DFT results

Ba2NI (R-3m); SG4; ΔEf: -1.10 eV per atom